Calculated properties

r2SCAN gives Nb2MnFeIr2Al2 [P-4m2] (+1.5% biaxial strain in the (001) plane, other dimensions held) a DOS within ~0.2 eV of EF of 0.742 states/eV per atom, a degree of spin polarisation around EF of 13.52 %, a max. atomic spin moment ms of 3.531 μ_B, an energy relative to the unstrained structure of 1.807 meV per atom and an average in-plane stress (σxx + σyy)/2 (tensile > 0) of -1.654 GPa. AM05 predicts that IrNi₅ [P6̄2m, no. 189] (under 8 GPa pressure) has a DOS within ~0.2 eV of EF of 1.597 states/eV per atom, a degree of spin polarisation around EF of -50.00 % and a max. atomic spin moment ms of 0.681 μ_B. HSE06 gives AsAuPdSbSr [P4/nmm, no. 129] a DOS within ~0.2 eV of EF of 0.292 states/eV per atom. rev-vdW-DF2 predicts that VCu3 [P4/mmm] has a DOS within ~0.2 eV of EF of 0.737 states/eV per atom and an average vF of 3.635 10⁵ m/s.